DFT results

Within r2SCAN, Heusler InAu2Th is found to have a bulk elastic modulus of 111 GPa.

Within r2SCAN, Al31GaN32 in P-43m, no. 215 is found to have a bulk elastic modulus of 210 GPa.

Within r²SCAN+rVV10, Cu2Ca3Ge3O12 in Ia-3d, no. 230 is found to have a density of 4.80 g/cc, a formation energy with respect to competing phases of 26 meV atom⁻¹ and an atomisation energy per atom of 5.17 eV/atom.

SZO (SrZrO3) in R3m, no. 160 was studied in r²SCAN+rVV10, where its conduction-band density of states effective mass equals 1.48 m₀, its m*_DOS,h equals 3.18 m₀, its minimum CB to CB+1 separation ΔE_min around the CBM equals 0.00 eV, its lightest principal electron mass equals 0.68 m₀, its electron effective mass in the heaviest direction equals 0.75 m₀ and its splitting between the spin-up and spin-down conduction band minima equals 0.00 eV.

A Zr-on-Sn substitution (Zr_Sn) in Sn2BeMgAs4 in I-4, no. 82 was studied in the study of a defect (r²SCAN+rVV10, against HSE06's band edges), where its energy of formation of the defect with the Fermi energy at the gap centre, in the growth limit that favours it equals 1.72 eV and its defect formation energy at mid-gap on the lowest-energy site under the most favorable growth conditions equals 1.72 eV.

Within r2SCAN, Tl4Y10C3 in I4/mmm, no. 139 is found to have a volume per atom of 24.7 Å³ per atom.

The (0001) facet of Ta2Hf3Ge3C in P63/mcm, no. 193 (slab: large) was studied in r2SCAN, where its fluorine adsorption energy calculated with the r²SCAN functional equals -2.53 eV.

Within r²SCAN+U+rVV10, the (100) facet of NiPr2BaO5 in Immm, no. 71 (remark: 4f levels left out) is found to have a semilocal ionisation potential IP = E_vac − EV of 3.93 eV and a χ (semilocal DFT) of 1.47 eV.

Ta6Ca4O19 in I23, no. 197 was studied in r²SCAN+rVV10, where its density equals 6.56 g/cc, its formation energy with respect to competing phases equals 127 meV atom⁻¹ and its atomisation energy per atom equals 7.09 eV/atom.

Within r2SCAN, the (10-17) facet of Ti2MnMgO6 in R3, no. 146 is found to have a surface energy per unit area of 1.11 J/m2.

Within r2SCAN, MgPb2O5 in Cmcm, no. 63 is found to have a calculated band gap Eg of 0.73 eV.

Within r²SCAN (on a learned potential's structures, which DFT didn't relax again where its forces were small, with any size correction from that potential's own relaxations), W2Ti2Ba5O15 in P-3m1, no. 164 (remark: here with no correction for the supercell's size) is found to have an Em (Cu_i, lowest-barrier path) of 1.516 eV.